GaAgCaSe2S (space group P1, #1) was studied in GW (G0W0 from r2SCAN), where its calculated band gap equals 2.42 eV. Experimentally, unstrained NbTe2 (C2/m) has a band gap of 0 eV (a metal, no gap). Within HSE06+D3(BJ), 1T-NbTe2 (+1.5% uniaxial strain along [11-20]) is found to have a calculated band gap of 0.00 eV. AlGa3PAs3 (space group Pmm2, #25) (+1.5% uniaxial strain along [010], other dimensions held) was studied in vdW-DF3-opt1, where its calculated band gap equals 0.68 eV. GaInPSb (space group R3m, #160) (+1.2% uniaxial strain along [0001]) was studied in hybrid DFT (HSE06), where its calculated band gap equals 0.00 eV. BaZn3Si (space group R3m) (on the lattice of BaAu3Si) was studied in DFT (r2SCAN), where its calculated band gap equals 0.00 eV. Within hybrid DFT (HSE06), GaAl6As7 (space group I-4m2) is found to have a calculated band gap of 2.09 eV. Pb3BeS2Te2 (space group R3m, #160) was studied in hybrid DFT (HSE06), where its calculated band gap equals 0.92 eV. Sc2Se2Te (space group Immm) (at 4 GPa) was studied in hybrid DFT (HSE06), where its calculated band gap equals 1.02 eV. anti-rutile Ti2N (-0.75% uniaxial strain along [110]) was studied in SCAN, where its calculated band gap equals 0.00 eV. Sr4SbCl5 (space group Immm, #71) (on the lattice of Ba4SbCl5) was studied in evGW@r2SCAN, where its calculated band gap equals 3.54 eV. Within DFT (LDA), Ga2Si2O7 (space group C2/m, #12) is found to have a calculated band gap of 3.78 eV. SnVTa (space group Imma, #74) (on the lattice of TaVGa) was studied in hybrid DFT (HSE06), where its calculated band gap equals 0.00 eV.